Computed values

## H_i defect in amorphous Ga-Zn oxide, cation ratio Ga:Zn = 1:1, sample of 31 electron-trapping sites, Fermi energy at the conduction band edge
HSE06 (relaxed in HSE06) results
remark: a learned potential made the glass
sites stable in the +1 charge state, as a share of all sites: 94 %
sites stable in the -1 charge state, as a share of all sites: 6 %

## NiCo2S4 (nickel cobalt sulphide) [Fd-3m], after r2SCAN structural relaxation
DFT (r2SCAN) results
ballistic conductance per unit area across the (001) plane: 0.305 ×10¹⁵ S/m²
ballistic conductance per unit area across the (110) plane: 0.340 ×10¹⁵ S/m²
ballistic conductance per unit area across the (111) plane: 0.359 ×10¹⁵ S/m²

## monoclinic P21/c HfO2 doped with 12.5% Te on the cation sites, unstressed, disorder represented by a single Hf28Te4O64 quasirandom cell
DFT (r2SCAN) results
remark: not checked against measurements
E − E_Pca2_1: -60.0 meV per formula unit

## WOF4* → WF4* + O* on the Si-terminated tetragonal WSi2(112) surface
harmonic transition-state theory on RPBE//rev-vdW-DF2 results
remark: a lower path, on which other bonds change too, may exist; only an estimate, as no saddle converged
log10 of the forward rate coefficient in s⁻¹ at 200 °C: -8.8
log10 of the forward rate coefficient in s⁻¹ at 300 °C: -5.2
log10 of the forward rate coefficient in s⁻¹ at 400 °C: -2.7
log10 of the reactive sticking coefficient at 300 °C: -21.7

## C2 adsorbed on O-precovered Mo(110) with 10.7 O atoms per nm², periodic surface cell of 1.12 square nanometres
rev-vdW-DF2 results
remark: this method missed its lab check on clean surfaces; the layer rearranges into a higher form than its reference, and a lower one may exist; the layer has a lower arrangement that the search missed
E_f (vs. CH4(g), H2(g)): 3.55 eV
adsorption energy relative to that on the clean surface (positive = destabilized): 1.95 eV

## bare GaN(000-1)-2×2 surface with Ga adatoms, reaction AlCl3(g) → AlCl2* + Cl* (dissociative adsorption; AlCl2 goes to the N rest atom and Cl to the Ga adatom) at an adatom and the nearest rest atom (bare Ga and bare N), 1.05 nm² simulation cell
ωB97M-V//r2SCAN+rVV10 results
remark: r2SCAN+rVV10 missed its lab check on barriers
activation energy from the adsorbed state: 0.57 eV
apparent activation energy (TS relative to the separated reactants): -4.32 eV
reverse barrier height Eb,rev: 1.18 eV

## α-aluminum(III) oxide, aluminum-site lithium, N_defect = 1e20 cm^-3, charge state -2, free-carrier scattering omitted
r2SCAN + T-matrix and Boltzmann transport results
remark: this method missed its lab check on dopants that give free carriers; the defect's scattering is probably a little low
in-plane (⊥ c) lattice thermal conductivity at 300 K: 34.7 W/m-K
lattice thermal conductivity along the c axis at 300 K: 36.4 W/m-K

## ε-Cu15Si4
optB88-vdW//rev-vdW-DF2 results
formation energy per atom: -0.01 eV/atom